1. the reaction CHCCHO* + O* → CHCCO* + OH* on Rh(100): rev-vdW-DF2 (remark: this method missed its lab check) E<sub>TS</sub> − E<sub>IS</sub>, with the reactants adsorbed separately as the initial state 1.20 eV
2. reaction Ru(C6H6)(tmm)* + O* → Ru(cyclo[CCHCHCHCHCH])(tmm)* + OH* on Ru(0001) precovered with 10.1 O per nm², 1.59 nm² cell, tmm: trimethylenemethane: r²SCAN+rVV10//rev-vdW-DF2 (remark: the same calculation in rev-vdW-DF2 missed its lab check on clean surfaces' barriers; only an estimate, as no saddle converged) E<sub>TS</sub> − E<sub>IS</sub>, with the reactants adsorbed separately as the initial state 1.29 eV